Task: estimate the PBE result for the (0 1 0) surface of InGa2Sb3 (Imm2, #44) (6.7 Å film).
Answer: electron affinity (EA) 4.5 eV

Q: What does PBEsol give for a 2D form of HgGeBrCl5 (remark: doubtful)?
A: The electron affinity (EA) is 5.0 eV.

Q: What does LDA give for Si3GeS4Se4 (P1, #1)?
A: The mean interatomic distance between silicon and its 4 nearest neighbouring atoms is 2.215 Å.

Task: estimate the r2SCAN result for a neutral missing Ti atom (v_Ti) in anti-rutile Ti2N (24-atom cell).
Answer: mean radial shift ⟨Δr⟩ of the defect's first neighbours (negative if inward) 0.028 Å and largest host-atom relaxation distance 0.112 Å

Task: estimate the PBEsol result for the (11-20) surface of Cu2SeBr (R3m, #160) (5.8 Å film).
Answer: density of electronic states g(E) within roughly 0.2 eV on either side of the Fermi level 1.010 states/eV per atom

Q: What does r2SCAN give for neutral antisite Sb on the Ga sublattice (Sb_Ga) (site 1 of 3) in In3Ga3As5Sb (P3m1, #156) (48-atom cell)?
A: The mean radial shift ⟨Δr⟩ of the defect's first neighbours (negative if inward) is 0.203 Å and the largest host-atom relaxation distance is 0.261 Å.

Task: estimate the PBEsol result for a neutral Al vacancy in GaAlNP (Pmm2) (32-atom cell, from the pure elements).
Answer: E_form 3.6 eV

Q: What does r2SCAN give for Ge (P-3m1, #164) (under +1.5% of biaxial strain in the (0001) plane)?
A: The calculated E_gap (HOMO-LUMO) is 0.000 eV.